Calculated properties

Q: What does r²SCAN+rVV10 give for the removal of one surface atom as ZrF(g) on ZrN(100) surface carrying 14.3 adsorbed fluorine atoms per nm², with no adsorbates beforehand (0.84 nm² cell) (remark: not checked against measurements; a rebuilt layer, which a real surface needn't reach; an upper bound; the slab may be too thin)?
A: The E_rem, lowest value among the sites found, any ligands sourced from the surface is 8.04 eV.

Task: estimate the LAK on r²SCAN geometries result for an O atom (bonded to 4 Zn at 1.88 to 1.99 Å) (the higher in coupling of 2 such) in amorphous indium-zinc oxide (1:3 In:Zn) (defect-free, quenched sample 6) (remark: such values missed their lab check; a learned potential made the glass; the sign means little, as η is near 1).
Answer: ¹⁷O quadrupolar coupling constant C_Q 1.82 MHz

Task: estimate the PBEsol on HSE06 geometries result for a Si dangling bond (backed by three Si) (charge -1; 0.2 Å into the Si from the Si/SiO2 interface at the channel's upper face; nearest its centre are Si at 0.0 Å, Si at 2.4 Å and Si at 2.4 Å) in a stack of ZrO₂/SiO₂ (IL)/Si(001) (remark: atoms' shifts narrowly missed their lab check; one small model of the interface).
Answer: defect-induced O 1s core-level binding-energy shift without final-state effects, for an individual atom 4.4 Å from the defect centre -0.20 eV

Q: What does G0W0@ωB97X-D3(BJ)//ωB97X-D3(BJ) give for gaseous Pt(CO)2(NMe3) (name: dicarbonyl(trimethylamine)platinum) (remark: not checked against measurements)?
A: The binding energy of occupied level 19, counted from the highest, with levels of like energy grouped is 29.5 eV and the binding energy of occupied level 20, counted from the highest, with levels of like energy grouped is 33.9 eV.

Q: What does HSE06-D3//r²SCAN+rVV10 give for dicobalt hexacarbonyl tert-butylacetylene adsorbed on bare In0.5Ga0.5As(110) (coverage 0.51 per nm², intact) (remark: the same calculation in r2SCAN+rVV10 missed its lab check; the alloy is an ordered stand-in)?
A: The adsorption energy E_ads (negative = exothermic) is -0.98 eV.

Q: What does rev-vdW-DF2 give for a CH₃ surface species on the mixed Al–Sc termination of Al₃Sc(111) with cyclopentadienyl (Cp) preadsorbed at an areal density of 3.0 nm⁻² (2.03 nm² cell) (remark: the surface itself rearranges; may include a further rebuilding of the surface)?
A: The total net Bader charge summed over the adsorbate atoms is -0.77 e, the Δφ on adsorption is -0.01 eV and the highest harmonic vibrational frequency of the adsorbate is 2996 cm^-1.

Q: What does r2SCAN give for C on B's site next to Mg on B's site in h-BN (P63/mmc) (at the measured lattice, charge 0, C1 symmetry, local vibrational mode: the only one, mainly a stretch of N-C) (remark: may lie within the host's longitudinal optical band)?
A: The kinetic energy distribution (KED) fraction for the C atom in the defect is 0.43, the fraction of the mode's kinetic energy on one N atom 1.30 Å from the defect C atom is 0.27, the fraction of the mode's kinetic energy on one N atom 1.39 Å from the defect C atom is 0.02 and the vibration angle of the defect's C atom with respect to the c-axis is 86 °.

Task: estimate the DD-RSH-CAM result for an interstitial nickel atom in monoclinic As₂Te₃ (remark: a lower state may be missing; spin-orbit coupling matters here, and is left out; a less sure level; less sure for a partly filled d or f shell; a charge may not be stable; this method missed its lab check).
Answer: E_c − ε(+2/+1) 0.47 eV

Task: estimate the r2SCAN result for cleavage along the (011) plane of TiSi₂ (Cmcm) (C49 structure, axes a < c < b, a corrugated cut whose sides interlock by 0.40 Å, with Si outermost on both sides) (remark: this cut was chosen for its relaxed work, and a flat one may break fewer bonds).
Answer: unrelaxed separation energy at an opening displacement of 1.4 Å 3.092 J m-2, unrelaxed separation energy at an opening displacement of 1.9 Å 3.370 J m-2, unrelaxed separation energy at an opening displacement of 2.6 Å 3.534 J m-2, unrelaxed separation energy at an opening displacement of 3.6 Å 3.638 J m-2 and decohesion energy for complete rigid separation 3.699 J m-2

Q: What does RPBE//rev-vdW-DF2 give for *SiCl₂ → *SiCl + *Cl on the Co/Si-terminated CoSi₂(110) facet (remark: not checked against measurements)?
A: The reaction energy E_rxn, non-interacting separate adsorbates is -0.48 eV.

Task: estimate the binary-encounter-Bethe (BEB) theory on G0W0 levels//ωB97X-D3(BJ) result for gaseous SnCl2(OH2) (name: aquadichlorotin) (remark: this method missed its lab check).
Answer: total electron ionization (EI) cross-section maximum 13.7 Å²

Q: What does PBEsol (partly with r²SCAN force constants) + T-matrix and Boltzmann transport give for an interstitial nickel atom in zinc-blende AlP (neutral, 1e20 defects/cm³) (remark: the same calculation in r2SCAN missed its lab check)?
A: The relative decrease in lattice thermal conductivity κ_L at 300 K is 47 % and the added lattice thermal resistivity Δ(1/κ_L) at 300 K is 11 m K/kW.

Q: What does r²SCAN with semicore states give for an O atom (bonded to 1 In and 2 Zn at 1.87 to 2.03 Å) in amorphous indium-zinc oxide (1:1 In:Zn) (defect-free, quenched sample 5) (remark: such values missed their lab check; a learned potential made the glass)?
A: The ¹⁷O quadrupolar coupling constant C_Q is 4.51 MHz.

Q: What does HSE06 on r²SCAN geometries give for an O atom (bonded to 3 In; 3.65 Å from the defect) at an O vacancy (charge 0; the missing O was bonded to 2 In and 1 Ga; nearest metals In at 1.7 Å, Ga at 1.9 Å, In at 2.4 Å, In at 3.4 Å and In at 3.4 Å) in amorphous In-Ga oxide (In:Ga = 2:1) (remark: such values missed their lab check; a learned potential made the glass; it may ionize in a larger cell)?
A: The ¹⁷O quadrupolar coupling constant C_Q is 5.64 MHz.

Task: estimate the r²SCAN with semicore states result for an O atom (bonded to 3 In and 1 Zn at 2.00 to 2.26 Å) in a-In–Ga–Zn–O with cation ratio In:Ga:Zn = 3:1:1 (defect-free, quenched sample 6) (remark: such values missed their lab check; a learned potential made the glass).
Answer: ¹⁷O quadrupolar coupling constant C_Q 3.88 MHz

Q: What does HSE06 on r²SCAN geometries give for an In atom (bonded to 5 O; 3.63 Å from the defect) at interstitial H (charge -1; as H on metal; nearest metals In at 1.9 Å, In at 1.9 Å, In at 3.1 Å, In at 3.3 Å and Zn at 3.4 Å) in amorphous indium-zinc oxide (5:1 In:Zn) (remark: such values missed their lab check, which had only other elements; a learned potential made the glass; usually not the lowest form at this charge)?
A: The quadrupole coupling constant C_Q of ¹¹⁵In is 227 MHz.

Q: What does PBEsol give for the band of the antisymmetric deformation of GeH3 bonded to Ge (4 modes per cell) at the reacting site after the step Ge2H6(g) → GeH3* + GeH3* (at two bonded surface atoms (bare Ge and bare Ge)) on otherwise H-saturated Si(110) surface (1.3 nm² cell) (remark: not checked against measurements; the product may have lower forms; rough, from few k-points)?
A: The IR intensity per cell summed over both in-plane directions is 280 km/mol.

Q: What does r²SCAN (VASP) give for N on As's site at the coherent twin boundary on (111) in BAs (F-43m) (a rotation twin, charge 0) (remark: not checked against measurements)?
A: The segregation energy at the site closest to the fault plane (negative = bound) is 0.099 eV and the segregation energy at the lowest-energy site near the fault (negative = bound) is 0.003 eV.

Task: estimate the HSE06 result for the complex formed by a substitutional titanium impurity at the hafnium site and the oxygen vacancy in ferroelectric orthorhombic HfO₂ (charge -2, spin 1, on the O site with 4 Hf at a mean 2.18 Å, about C1 symmetry, nucleus: O with 2 Hf at 2.04 Å and 1 Ti at 2.19 Å, 2.19 Å from the atom with the most spin) (remark: the electron may be partly the host's own).
Answer: ¹⁷O principal hyperfine coupling constant (smallest in magnitude) 1.97 MHz, principal component of A(¹⁷O) with the second-largest magnitude 2.58 MHz, ¹⁷O principal hyperfine coupling constant (largest in magnitude) 3.33 MHz and A_iso^core(¹⁷O) -0.05 MHz

Task: estimate the ωB97M-V//ωB97X-D3(BJ) result for the gas-phase dissociative ionization e⁻ + CoH(cod) → Co(cod) + H⁺ + 2 e⁻ (cod: 1,5-cyclooctadiene) (remark: not checked against measurements; a ground state's spin is unsure; spin-contaminated).
Answer: E_th (thermochemical, 0 K) 16.26 eV

Task: estimate the ωB97M-V//ωB97X-D3(BJ) result for the gas-phase protolysis Ti(OH)2Br2 + H2O → Ti(OH)3Br + HBr (remark: this method missed its lab check on transition metals' reaction enthalpies).
Answer: ΔH of reaction at 298 K 15.4 kJ mol⁻¹, Gibbs free energy change for the reaction at 100 °C and 1 bar 13.8 kJ mol⁻¹, Gibbs free energy change for the reaction at 200 °C and 1 bar 12.9 kJ mol⁻¹, Gibbs free energy change for the reaction at 300 °C and 1 bar 11.8 kJ mol⁻¹ and Gibbs free energy change for the reaction at 400 °C and 1 bar 10.4 kJ mol⁻¹

Task: estimate the transition-state theory with Eckart tunneling on PW6B95-D3(BJ)//ωB97X-D3(BJ) result for the gas-phase formation of Ru(NH₂)₂Cl₂ and HCl from Ru(NH₂)Cl₃ and NH₃ by protonolysis (remark: the same calculation in ωB97M-V missed its lab check on rates; the pair may be trapped as a complex).
Answer: log10 k at 100 °C (high-pressure limit, k in cm³ molecule⁻¹ s⁻¹) -16.1, log10 k at 200 °C (high-pressure limit, k in cm³ molecule⁻¹ s⁻¹) -15.6, log10 k at 300 °C (high-pressure limit, k in cm³ molecule⁻¹ s⁻¹) -15.2 and log10 k at 400 °C (high-pressure limit, k in cm³ molecule⁻¹ s⁻¹) -14.9

Q: What does ωB97M-V/SMD//B3LYP-D4 give for TS1 (GaF₂(H₂O)-NHGa(OH)₂(H₂O) + HF, Ga–N cleavage, GaN cluster model, aq.) (3 further explicit waters, etchant at 1 mol/L, a path on which the metal first binds the new group; at this point: Ga-F forms and H transfer)?
A: The Wiberg bond index (WBI) for the Ga-N bond to the departing group is 0.53, the IAO atomic charge at the Ga centre is 1.42 e, the IAO partial charge of the leaving nitrogen atom is -0.96 e and the Wiberg bond order of the Ga–F bond being formed is 0.11.

Q: What does r²SCAN+rVV10 give for the reaction GeCl3* → GeCl2* + Cl* (decomposition of an adsorbed fragment; the group's Cl moves to a surface Ge atom that is two bonds from its site, and its Ge atom bonds to a surface Ge atom that is two bonds from its site) at the two atoms of one dimer (Ge-GeCl3 and Ge-Cl) on Ge(001)-(2×1), bare except at the reaction site (2.56 nm² cell) (remark: a state with two lone dangling bonds may have a lower, spin-polarized form; other bonds change too)?
A: The zero-point energy correction to the reaction energy is 0.01 eV.

Q: What does DD-PBE0 give for oxygen interstitial defect in a-In-Ga-O, In/Ga = 1/1 (at a site where it rests at charge 0 as a peroxide ion, with O bonded to Ga at 1.90 Å, In at 2.18 Å, In at 2.53 Å, and O bonded to In at 2.13 Å, In at 2.43 Å) (remark: a learned potential made the glass; not checked against measurements, and a related check on crystals missed; one site in one model)?
A: The E_c − ε(0/−2) is 1.52 eV.

Task: estimate the harmonic transition-state theory on r²SCAN+rVV10//rev-vdW-DF2 result for the reaction Ti(N(CH3)2)2Cl2* → Ti(N(CH3)2)Cl2* + N(CH3)2* on Al-terminated Al3Ti(110) precovered with 2.9 CH3CH(CH2)CH3 per nm² (1.4 nm² cell) (remark: the same calculation in rev-vdW-DF2 missed its lab check on clean surfaces' barriers; the layer rearranges into a higher form than its reference, and a lower one may exist; the search may have missed a lower arrangement of the layer; may be too fast, as any rise to the separated fragments isn't counted).
Answer: log10 of the rate constant of the forward reaction in s⁻¹ at 200 °C 5.7, log10 of the rate constant of the forward reaction in s⁻¹ at 300 °C 7.1, log10 of the rate constant of the forward reaction in s⁻¹ at 400 °C 8.1 and log10 of the reactive sticking coefficient at 300 °C, neglecting site blocking by the layer -4.9

Task: estimate the harmonic transition-state theory on RPBE//rev-vdW-DF2 result for N₂O(ads) → N₂(ads) + O(ads) on Ir(111) at a CH₂CHCH₂ precoverage of 2.9 nm⁻² (1.03 nm² cell) (remark: the reactant is unbound in this method, so this means little).
Answer: log10 of the rate constant of the forward reaction in s⁻¹ at 200 °C 12.8, log10 of the rate constant of the forward reaction in s⁻¹ at 300 °C 12.8 and log10 of the rate constant of the forward reaction in s⁻¹ at 400 °C 12.9

Task: estimate the DD-r²SCAN result for the aluminum vacancy in theta-Al₂O₃ (on the Al site with 4 O neighbours at a mean 1.77 Å, net spin 2 μB at charge -1 and 1 μB at charge -2, in a metastable form at charge -2) (remark: such values missed their lab check).
Answer: ΔE_rel at q = -1, initial geometry q = -2 1.59 eV, Huang–Rhys factor in charge state -1, starting from the geometry of charge state -2 23, ħω_eff, charge state q = -1, along the -1/-2 configuration coordinate 63 meV, ΔE_rel at q = -2, initial geometry q = -1 1.60 eV, Huang–Rhys factor in charge state -2, starting from the geometry of charge state -1 22 and ħω_eff, charge state q = -2, along the -1/-2 configuration coordinate 68 meV

Q: What does B3LYP-D4/C-PCM give for the second transition state in the aqueous cleavage of the Si-N bond of Si(NH2)3-NH2 (a cluster model of silicon nitride) by F⁻ (2 further explicit waters, etchant at 1 mol/L, associative path; at this point: H transfer)?
A: The interatomic distance r(Si-N) for the bond to the departing group is 1.906 angstrom and the modulus of the imaginary frequency ω_i is 1011 cm^-1.

Task: estimate the PBEsol result for interstitial C at the coincidence heterointerface joining Al-terminated θ-phase CuAl₂(001) to N-terminated WC-structured TaN(0001) (one solute atom per 1.08 nm², matched at 3:15 surface cells, rotated by 15°, TaN strained by 0.1% and -3.7%) (remark: the same calculation in r2SCAN missed its lab check; an idealized interface, with no sites tried inside the TaN; the fracture surfaces are metastable; the conductor would break within itself first).
Answer: Rice-Wang strengthening energy per solute atom (positive = strengthening, negative = embrittling), solute remaining on the TaN surface -0.19 eV

Q: What does ωB97X-D3(BJ) give for the TS of the protolysis SiH₂FI(g) + HF(g) → SiH₂F₂(g) + HI(g) (singlet path)?
A: The forming H–I bond length is 2.13 angstrom and the Mayer bond order of the forming H-I bond is 0.27.

Q: What does ωB97M-V/SMD//B3LYP-D4 give for the W–N hydrolysis step in wet etching of surface-oxidized tungsten nitride by aqueous acid (H₃O⁺ on the WO₂(OH)-NHWO₂OH cluster) (3 further explicit waters, etchant at 1 mol/L, hydrolysis) (remark: this method missed its lab check; includes the metal's uptake of water; the metal may hold too few waters; forms with a further bridge, which can be much lower, were left out)?
A: The relative electronic energy of the pre-reactive complex (separated reactants set to zero) is -135.1 kJ mol⁻¹, the ΔE_elec(TS, W–N cleavage) vs. separated reactants is -91.3 kJ mol⁻¹ and the electronic energy of the exit-channel complex relative to the separated-reactant asymptote is -182.2 kJ mol⁻¹.